DFT results

Within RPBE//rev-vdW-DF2, the bond-breaking step MoO$_2$Cl$_2$* → MoO$_2$Cl* + Cl* on boron-precovered molybdenum (110), 23.2 B nm⁻² (in-plane cell area 1.12 nm²) is found to have a transition-state energy relative to the adsorbed reactant of 0.69 eV, an E$_a$,app (from the gas-phase reactant) of 0.22 eV and a change in transition-state energy from the clean surface, with both energies relative to the gas of 2.61 eV.
the reaction Mo(N(CH3)2)2(NH3)* → Mo(N(CH3)2)2(NH2)* + H* on Mo/N-terminated β-Mo2N(001) was studied in r²SCAN+rVV10//rev-vdW-DF2 (remark: the same calculation in rev-vdW-DF2 missed its lab check; the barrier may be too low, as DFT didn't follow the whole path), where its transition-state energy relative to the adsorbed reactant equals 0.83 eV.
CH$_3$CH$_2$C* → CH$_3$CHC* + H* on Ir(211) was studied in optB88-vdW//rev-vdW-DF2 (remark: the same calculation in rev-vdW-DF2 missed its lab check), where its transition-state energy relative to the adsorbed reactant equals 0.56 eV.
Within optB88-vdW//rev-vdW-DF2, the surface reaction cyclo[CH(O)CH$_2$CH$_2$CHCHCH$_2$CH$_2$CH](ads) → cod(ads) + O(ads) on Rh(211) (cod: 1,5-cyclooctadiene) (remark: the same calculation in rev-vdW-DF2 missed its lab check) is found to have a transition-state energy relative to the adsorbed reactant of 0.70 eV.
Within r²SCAN+rVV10//rev-vdW-DF2, the reaction AlH2(iPr-amd)* → AlH(iPr-amd)* + H* on Al/Ni-terminated NiAl(110) (iPr-amd: N,N'-diisopropylacetamidinate) (remark: the same calculation in rev-vdW-DF2 missed its lab check) is found to have a transition-state energy relative to the adsorbed reactant of 0.05 eV and an E$_a$,app (from the gas-phase reactant) of -2.69 eV.
Within r²SCAN+rVV10//rev-vdW-DF2, the elementary step cyclo[C(CC)CCHCCHCH]* → cyclo[C(CC)CCCCHCH]* + H* on the Ru(10$\bar{1}$1) surface (remark: the same calculation in rev-vdW-DF2 missed its lab check) is found to have a transition-state energy relative to the adsorbed reactant of 1.05 eV.
the reaction CH3C(CH2)NC* → CH3C(CH)NC* + H* on Ni/Si-terminated NiSi(111) was studied in optB88-vdW//rev-vdW-DF2 (remark: the same calculation in rev-vdW-DF2 missed its lab check; the surface itself rearranges; the barrier may be far too high, as the path may not begin at the reactant's lowest pose), where its transition-state energy relative to the adsorbed reactant equals 1.48 eV.
Within r²SCAN+rVV10//rev-vdW-DF2, the reaction Mo(C6H6)* → Mo* + C6H6* on Si-terminated hexagonal MoSi2(10-11) (remark: the same calculation in rev-vdW-DF2 missed its lab check; the saddle has no imaginary mode on a rigid slab; a much lower path may exist; DFT didn't follow the whole path) is found to have a transition-state energy relative to the adsorbed reactant of 2.96 eV.
Within optB88-vdW//rev-vdW-DF2, the reaction CCHCCHC* → CCHC* + CHC* on Si-terminated TiSi(210) (axes b < c < a) (remark: the same calculation in rev-vdW-DF2 missed its lab check; the barrier may be too low, as DFT didn't follow the whole path) is found to have a transition-state energy relative to the adsorbed reactant of 1.28 eV.
the reaction SiHBr3* → SiBr3* + H* on Si-terminated C49-TiSi2(021) (axes a < c < b) was studied in r²SCAN+rVV10//rev-vdW-DF2 (remark: the same calculation in rev-vdW-DF2 missed its lab check), where its transition-state energy relative to the adsorbed reactant equals 0.17 eV and its E$_a$,app (from the gas-phase reactant) equals -0.26 eV.
Within rev-vdW-DF2, Al(N(CH$_3$)$_2$)F* → AlF* + N(CH$_3$)$_2$* on the Al-terminated γ-TiAl(110) surface (remark: this method missed its lab check) is found to have a transition-state energy relative to the adsorbed reactant of 0.89 eV.
scission of CH$_3$CCH* into CH$_3$CC* and H* on the (100) face of the δ phase of Ni$_2$Si terminated by Ni (axes b < a < c) was studied in RPBE//rev-vdW-DF2, where its transition-state energy relative to the adsorbed reactant equals 1.02 eV and its E$_a$,app (from the gas-phase reactant) equals -0.10 eV.
the reaction CH3CHCHC* → CH3CCHC* + H* on Al-terminated θ-CuAl2(001) was studied in RPBE//rev-vdW-DF2, where its transition-state energy relative to the adsorbed reactant equals 1.39 eV.
Within optB88-vdW//rev-vdW-DF2, the reaction chain-C6* → CCCCC* + C* on Co/Si-terminated CoSi(100) (chain-C6: a chain of bare carbon atoms) (remark: the same calculation in rev-vdW-DF2 missed its lab check; the barrier may be far too high, as the path may not begin at the reactant's lowest pose) is found to have a transition-state energy relative to the adsorbed reactant of 1.72 eV.
Within RPBE//rev-vdW-DF2, AlH(CH$_3$)Br_ads → Al(CH$_3$)Br_ads + H_ads on aluminum-terminated Al$_3$Ta(110) (remark: the top lies below the separated reactants or products) is found to have a transition-state energy relative to the adsorbed reactant of 0.45 eV and an E$_a$,app (from the gas-phase reactant) of -0.91 eV.
CH$_3$Cl_ads → CH$_3$_ads + Cl_ads on silicon-terminated CoSi$_2$(111) was studied in rev-vdW-DF2 (remark: this method missed its lab check), where its transition-state energy relative to the adsorbed reactant equals 1.00 eV and its E$_a$,app (from the gas-phase reactant) equals 0.71 eV.
the elementary step SiClF* + * → SiF* + Cl* on tetragonal WSi$_2$(112) with Si termination was studied in rev-vdW-DF2 (remark: this method missed its lab check), where its transition-state energy relative to the adsorbed reactant equals 0.30 eV.
Within RPBE//rev-vdW-DF2, the reaction Ta(NH2)F2* → Ta(NH2)F* + F* on N-terminated ε-TaN(10-11) is found to have a transition-state energy relative to the adsorbed reactant of 0.39 eV.
the reaction CHCHCHCCH* → CHCCH* + C2H2* on Si-terminated TaSi2(10-12) was studied in RPBE//rev-vdW-DF2, where its transition-state energy relative to the adsorbed reactant equals 1.12 eV.
the surface reaction SiF$_2$I* → SiFI* + F* on the Si-terminated MnP-type RhSi(011) surface (axes b < a < c) was studied in optB88-vdW//rev-vdW-DF2 (remark: the same calculation in rev-vdW-DF2 missed its lab check), where its transition-state energy relative to the adsorbed reactant equals 0.27 eV.
the reaction MoOBr2* → MoOBr* + Br* on Si-terminated Mo3Si(110) was studied in RPBE//rev-vdW-DF2 (remark: the top lies below the separated reactants or products), where its transition-state energy relative to the adsorbed reactant equals -0.04 eV.
Within RPBE//rev-vdW-DF2, the dissociation of Al(Me-amd)I* into AlI* and Me-amd* on Al/Ir-terminated IrAl(110) (Me-amd: N,N'-dimethylacetamidinate) (remark: DFT didn't follow the whole path) is found to have a transition-state energy relative to the adsorbed reactant of 0.80 eV.
C$_2$H$_5$* → CH$_3$* + CH$_2$* on Ni(111) was studied in optB88-vdW//rev-vdW-DF2 (remark: the same calculation in rev-vdW-DF2 missed its lab check), where its transition-state energy relative to the adsorbed reactant equals 0.97 eV.
the reaction Al(EtCp)I2* → Al(EtCp)I* + I* on Al/Co-terminated CoAl(110) was studied in RPBE//rev-vdW-DF2 (remark: a bond is so stretched that an adsorbate may be little more than its pieces; the barrier may be far too high, as the path may not begin at the reactant's lowest pose), where its transition-state energy relative to the adsorbed reactant equals 0.87 eV.